crystal & case & theory & remark & result \\
\hline
α-cristobalite SiO2(101) terminated by 4.9 non-geminal single silanol groups per nm² & reaction O-Hf(C5H5)(NMe2)2* + H2O2 → O-Hf(C5H5)(NMe2)(OOH)* + HNMe2 (co-reactant's ligand exchange; following O-H* + HfCp(NMe2)3 → O-Hf(C5H5)(NMe2)2* + HNMe2; the grafted Hf is bonded to one O of the surface), in-plane supercell area 1.63 nm² & ωB97M-V//r²SCAN+rVV10 & r2SCAN+rVV10 missed its lab check on barriers; a barrierless path may exist & surface reaction barrier from the adsorbed reactant, E_act 0.31 eV; ΔE‡ measured from the infinitely separated reactants -0.39 eV; Ea,rev (from adsorbed products) 0.88 eV; overall energy barrier including desorption (largest rise from any state to a later one) 0.72 eV \\
H-covered Si(001)-2×1 with rebonded SB steps & reaction BH3(g) + H* → BH2* + H2(g) (exchange with a surface group; the two bonds swap partners) at a surface Si atom that is rebonded to a step, 4.73 nm² cell & RPBE//r²SCAN+rVV10 & not checked against measurements; a higher saddle may lie on the way; the saddle covers only a later part of the step & surface reaction barrier from the adsorbed reactant, E_act 0.58 eV; ΔE‡ measured from the infinitely separated reactants 0.09 eV \\